Calculated properties

crystal, symmetry, case, theory, remark, principal ²⁹Si hyperfine value (smallest in size) [MHz], principal ²⁹Si hyperfine value (middle in size) [MHz], principal ²⁹Si hyperfine value (largest in size) [MHz]
diamond cubic Si, Fd-3m, "Zn on Si's site next to interstitial Cr, charge +1, spin 3/2, about C3v symmetry, nucleus: Si with 4 Si at 2.34 to 2.40 Å and 1 Cr at 2.57 Å, 2.57 Å from the atom with the most spin, mean of 3 alike", HSE06 hybrid DFT, may be spin-contaminated; the isotropic part lacks core polarization, 3.98, 5.37, 8.61
4H-silicon carbide, P6₃mc, "B replacing C complexed with Be replacing Si (B_C–Be_Si), 4H polytype, charge 0, spin 1/2, on the hexagonal site of Si and the quasi-cubic site of C, about Cs symmetry, nucleus: Si with 3 C at 1.87 to 1.90 Å and 1 B at 1.93 Å, 1.93 Å from the atom with the most spin", HSE06 hybrid DFT, this charge is never the stable one; probably depends on the cell's size; the isotropic part lacks core polarization, 9.99, 10.1, 11.0
beta-silicon nitride, P6₃/m, "Hf replacing Si complexed with O replacing N (Hf_Si–O_N), charge 0, spin 1/2, on the N site with 3 Si at a mean 1.73 Å, about Cs symmetry, nucleus: Si with 4 N at 1.68 to 1.76 Å, 2.95 Å from the atom with the most spin, mean of 2 alike", HSE06 hybrid DFT, this charge is never the stable one; the isotropic part lacks core polarization, -1.07, -1.50, -11.8